{"compound": "ordered In0.25Al0.75As", "space_group": "P-43m", "system": "lead incorporated on the aluminum sublattice (PbAl), chemically ordered alloy", "method": "DFT-r2SCAN", "r_min(Pb–As), charge state q = -1 [Å]": 2.83, "off-center displacement of Pb (charge state -1) [Å]": 0.18}